* CrB in Cmcm: PBE crystallographic density D_x 6.25 g/cc, atomization energy per atom 5.71 eV per atom, density of states at the Fermi level 0.69 per eV per atom [measured: density 6.2 g/cm³ (single crystal)]